Q: What does rev-vdW-DF2//r²SCAN+rVV10 give for the reaction Si-H* + Zr(NMe2)4 → Si-NMe2* + ZrH(NMe2)3 (ligand's swap with surface hydrogen) on H-saturated Si(100)-2×1 (two H per dimer, one on each Si) (1.18 nm² cell) (remark: not checked against measurements)?
A: The activation energy E_a measured from the adsorbed state is 0.64 eV, the energy of the activated complex with the isolated reactants taken as zero is -0.05 eV, the reverse barrier from the adsorbed products is 0.54 eV and the largest energy rise from any state to any later state along the reaction coordinate, including product desorption is 1.08 eV.

Task: estimate the HSE06-D3(BJ)//r²SCAN+rVV10 result for the reaction O-H* + O-SiH2(NEt2)* → (O)2SiH2* + HNEt2 (later ligand exchange; following O-H* + SiH2(NEt2)2 → O-SiH2(NEt2)* + HNEt2; the grafted Si is bonded to one O of the surface) on hydroxylated monoclinic HfO2(-111) surface bearing 2.3 terminal OH and 2.3 bridging OH per nm² (1.31 nm² cell) (remark: r2SCAN+rVV10 missed its lab check on barriers; other bonds change too).
Answer: activation energy 0.75 eV and reverse barrier from the adsorbed products 0.25 eV

Q: What does r²SCAN+rVV10 give for the reaction Si4H10(g) → Si2H5* + Si2H5* (dissociative adsorption; the two halves go to facing atoms of two dimer rows) at whichever two nearby dimer atoms give the lowest path (bare Ge and bare Ge) on clean Ge(001)-2×1 (2.56 nm² cell) (remark: this method missed its lab check on barriers; a lower path may exist)?
A: The E_a from the adsorbed state is 0.88 eV, the ΔE‡ measured from the infinitely separated reactants is 0.01 eV, the reverse reaction barrier is 1.82 eV and the energetic span of the reaction path (largest rise from any state to a later one) is 0.88 eV.

Task: estimate the rev-vdW-DF2//r²SCAN+rVV10 result for the etch step *NH + HI(g) → I (on 1 Al) + *NH-H (HI splitting its H-I bond) on AlN(10-10) with all outermost Al and N atoms singly capped by F and H respectively (0.93 nm² cell) (remark: not checked against measurements).
Answer: E_a (from the adsorbed state) 2.39 eV, transition-state energy minus the sum of the isolated reactant energies 2.01 eV, activation energy of the reverse reaction 0.14 eV and overall E_a (max. rise from any state to a later state) 2.39 eV

Task: estimate the HSE06-D3(BJ)//r²SCAN+rVV10 with a ωB97M-V cluster correction result for the reaction O-H* + Ta(NMe2)5 → O-Ta(NMe2)4* + HNMe2 (first ligand exchange) on amorphous SiO2 with 4.1 OH per nm² (1.45 nm² cell) (remark: r2SCAN+rVV10 missed its lab check on barriers; a barrierless path may exist; a lower path may exist; one patch of a glass that a learned potential made).
Answer: activation energy E_a measured from the adsorbed state 0.07 eV, energy of the activated complex with the isolated reactants taken as zero -1.17 eV, reverse barrier from the adsorbed products 0.86 eV and largest energy rise from any state to any later state along the reaction coordinate, including product desorption 0.38 eV

Task: estimate the HSE06-D3(BJ)//r²SCAN+rVV10 with a ωB97M-V cluster correction result for the reaction N-H* + N-Ta(NH2)4* → (N)2Ta(NH2)3* + NH3 (condensation; following N-H* + TaCl5 → N-TaCl4* + HCl and then N-TaCl4* + NH3 → N-TaCl3(NH2)* + HCl and then N-TaCl3(NH2)* + NH3 → N-TaCl2(NH2)2* + HCl and then N-TaCl2(NH2)2* + NH3 → N-TaCl(NH2)3* + HCl and then N-TaCl(NH2)3* + NH3 → N-Ta(NH2)4* + HCl; the grafted Ta is bonded to one NH of the surface) on NH2/NH-terminated β-Si3N4(0001) (6.0 and 6.0 nm⁻², respectively) (1.50 nm² cell) (remark: not checked against measurements; may be largely strain).
Answer: activation energy 1.22 eV and reverse barrier from the adsorbed products 0.70 eV

Task: estimate the rev-vdW-DF2//r²SCAN+rVV10 result for the ligand transfer F* + AlCl(CH3)2 → CH3* + AlFCl(CH3), which hands CH3 to a top Ba atom (originally bonded to 7 F) on BaF2(111) slab (1.48 nm² cell) (remark: r2SCAN+rVV10 missed its lab check on barriers; a higher saddle may lie on the way; a lower path may exist).
Answer: E_a from the adsorbed state 2.68 eV, relative energy of the transition state, with the separated reactants as zero 0.83 eV, reverse barrier from the adsorbed products 1.71 eV and maximum energy climb along the path through desorption, from any state to a later one 3.05 eV

Task: estimate the HSE06-D3(BJ)//r²SCAN+rVV10 result for the etch step CF4(g) → CF3 (on 1 O and 1 Ti) + F (on 1 Ti), with the surface's Ti-O parted (CF4 breaking its C-F bond) on unmodified anatase TiO2(001) (1.28 nm² cell) (remark: not checked against measurements; a higher saddle may lie on the way; the saddle covers only a later part of the step; the surface is metastable, as it has a lower form).
Answer: E_a from the adsorbed state 1.82 eV, relative energy of the transition state, with the separated reactants as zero 1.64 eV and effective barrier, defined as the largest rise from any state to a later state 1.82 eV